When the gas-phase reaction Ta2Br10 → 2 TaBr5 is calculated with r2SCAN+rVV10//PBE0-D3(BJ) (remark: not checked against measurements), the dissociation enthalpy at 298 K is 54.1 kJ/mol.
When the gas-phase reaction [AlH2F]2 → 2 AlH2F is calculated with CCSD(T)//PBE0-D3(BJ) (remark: not checked against measurements), the dissociation enthalpy at 298 K is 184.4 kJ/mol.
We ran ωB97M-V//PBE0-D3(BJ) on the gas-phase reaction [Hf(OH)4]2 → 2 Hf(OH)4 (remark: not checked against measurements) and found that its dissociation enthalpy at 298 K is 147.5 kJ/mol, its Gibbs energy of reaction at 298 K and 1 bar is 78 kJ/mol, its Gibbs energy of reaction at 500 K and 1 bar is 30 kJ/mol and its Gibbs energy of reaction at 700 K and 1 bar is -17 kJ/mol.
When the gas-phase reaction [ZnEt2]2 → 2 ZnEt2 is calculated with PBE0-D3(BJ) (remark: not checked against measurements; the dimer is a loose pair), the dissociation enthalpy at 298 K is 23.9 kJ/mol and the reaction entropy at 298 K and 1 bar is 178 J/(mol K).
When the gas-phase reaction [La(OSiMe3)3]2 → 2 La(OSiMe3)3 is calculated with r2SCAN-D4//PBE0-D3(BJ) (remark: not checked against measurements), the dissociation enthalpy at 298 K is 233.3 kJ/mol.
When the gas-phase reaction [Cu(OAc)]2 → 2 Cu(OAc) is calculated with ωB97M(2)//PBE0-D3(BJ) (remark: not checked against measurements), the dissociation enthalpy at 298 K is 395.2 kJ/mol.
We ran ωB97M-V//PBE0-D3(BJ) on the gas-phase reaction [InCl2(NMe2)]2 → 2 InCl2(NMe2) (remark: not checked against measurements) and found that its dissociation enthalpy at 298 K is 251.3 kJ/mol, its Gibbs energy of reaction at 298 K and 1 bar is 185 kJ/mol, its Gibbs energy of reaction at 500 K and 1 bar is 140 kJ/mol and its Gibbs energy of reaction at 700 K and 1 bar is 98 kJ/mol.
When the gas-phase reaction [B(NHtBu)3]2 → 2 B(NHtBu)3 is calculated with ωB97M(2)//PBE0-D3(BJ) (remark: not checked against measurements; a species has a lower, rearranged form; the dimer is a loose pair), the dissociation enthalpy at 298 K is 27.6 kJ/mol.
When the gas-phase reaction [Zn(tBu)2]2 → 2 Zn(tBu)2 is calculated with PBE0-D3(BJ) (remark: not checked against measurements; the dimer is a loose pair), the dissociation enthalpy at 298 K is 34.9 kJ/mol and the reaction entropy at 298 K and 1 bar is 205 J/(mol K).
We ran ωB97M-V//PBE0-D3(BJ) on the gas-phase reaction [Ga(OiPr)]2 → 2 Ga(OiPr) (remark: not checked against measurements) and found that its dissociation enthalpy at 298 K is 123.3 kJ/mol, its Gibbs energy of reaction at 298 K and 1 bar is 63 kJ/mol, its Gibbs energy of reaction at 500 K and 1 bar is 21 kJ/mol and its Gibbs energy of reaction at 700 K and 1 bar is -20 kJ/mol.
We ran PBE0-D3(BJ) on the gas-phase reaction [LuMe3]2 → 2 LuMe3 (remark: not checked against measurements) and found that its dissociation enthalpy at 298 K is 219.2 kJ/mol and its reaction entropy at 298 K and 1 bar is 185 J/(mol K).
When the gas-phase reaction Ta3F15 → 3 TaF5 is calculated with ωB97M-V//PBE0-D3(BJ) (remark: not checked against measurements), the dissociation enthalpy at 298 K is 214.5 kJ/mol.
We ran ωB97M-V//PBE0-D3(BJ) on the gas-phase reaction [MoCp(CO)3]2 → 2 MoCp(CO)3 (remark: not checked against measurements) and found that its dissociation enthalpy at 298 K is 155.9 kJ/mol, its Gibbs energy of reaction at 298 K and 1 bar is 84 kJ/mol, its Gibbs energy of reaction at 500 K and 1 bar is 34 kJ/mol and its Gibbs energy of reaction at 700 K and 1 bar is -14 kJ/mol.
When the gas-phase reaction [BeMe2]2 → 2 BeMe2 is calculated with CCSD(T)//PBE0-D3(BJ) (remark: not checked against measurements), the dissociation enthalpy at 298 K is 69.9 kJ/mol.
We ran PBE0-D3(BJ) on the gas-phase reaction [Ge(OEt)2]2 → 2 Ge(OEt)2 (remark: not checked against measurements) and found that its dissociation enthalpy at 298 K is 105.4 kJ/mol and its reaction entropy at 298 K and 1 bar is 200 J/(mol K).
When the gas-phase reaction [Sb(OiPr)3]2 → 2 Sb(OiPr)3 is calculated with ωB97M-V//PBE0-D3(BJ) (remark: not checked against measurements), the dissociation enthalpy at 298 K is 65.0 kJ/mol, the Gibbs energy of reaction at 298 K and 1 bar is 0.0 kJ/mol, the Gibbs energy of reaction at 500 K and 1 bar is -47 kJ/mol and the Gibbs energy of reaction at 700 K and 1 bar is -93 kJ/mol.